Simulation summary

Crystal	Space group	Case	Functional	Remark	Result
Fe2GeS2Se	Pc, No. 7	uniaxial strain ∥ [001]: -2.4%, transverse dimensions constant	GLLB-SC	-	harmonic mean of the directional hole effective masses 0.538 mₑ
Ga6AlP3As4	R3m, No. 160	uniaxially strained by +1.5% along [11-20]	DFT (PBEsol)	-	harmonic mean of the directional hole effective masses 0.155 mₑ; strain energy E_s 1.699 meV per atom; uniaxial stress (tension positive) 1.750 GPa
ZrSiC2	P6_3mc, No. 186	-	rVV10	-	harmonic mean of the directional hole effective masses 0.240 mₑ
B4N3P	Pmm2, No. 25	-	PBE+D3(BJ)	doubtful	harmonic mean of the directional hole effective masses 0.448 mₑ
Sr3SnTi2O9	P4/mmm, No. 123	-	LAK	doubtful	harmonic mean of the directional hole effective masses 1.218 mₑ
YSc2InN4	P2/m, No. 10	-	AM05	-	harmonic mean of the directional hole effective masses 0.397 mₑ
ScInGa2O6	R3	-0.75% biaxial strain in the (0001) plane	DFT (PBEsol)	doubtful	harmonic mean of the directional hole effective masses 1.883 mₑ
BiSbSe3	-	sheet	DFT (PBEsol)	-	harmonic mean of the directional hole effective masses 0.907 mₑ